* hydroxylated bixbyite In2O3(111), with 3.4 bridging OH per nm², Cl atom (in Cl5Si2; bonded to Si; accepting an H bond from O) of the adsorbed product of the step O-H* + Si2Cl6 → O-Si(SiCl3)Cl2* + HCl (SiCl3 = trichlorosilyl), coverage 0.56 per nm²: PBEsol ΔSCF on r2SCAN+rVV10 geometries (remark: its lab check passed, but had no case like this; the product may have lower forms) Cl 2p3/2 core-level binding energy (CLBE, from the surface's pre-adsorption vacuum level, aligned to one measured peak) 202.68 eV